According to one-shot HSE06 on r2SCAN+rVV10 orbitals and geometries, a free-standing (-101) film of 8 cation layers cut from monoclinic (P21/c) ZrO2 (with 1 × (O replaced by 2 Cl) on each face per 35 Å² cell) (remark: not checked against measurements) has a surface energy (mean of both faces, relative to the crystal and free HCl and H2O at 0 K) of 0.4 J/m², an energy relative to the bulk monoclinic (P21/c) phase and free HCl and H2O at 0 K of 103.9 meV per cation, an energy change from the bare film (per O replaced by 2 Cl, taking up HCl and giving off H2O, negative if favorable) of -2.188 eV and a change in ionisation energy from the bare film (from the bulk band edge, mean of both faces) of 2.32 eV.